Simulation summary

WMo3 [#225] / PBEsol / mean atomic volume 15.4 Å^3/atom
NiCu3 [#123], (110) surface plane, 5.3 Å film / LDA / N(E) within ~0.2 eV of EF 0.855 states/eV per atom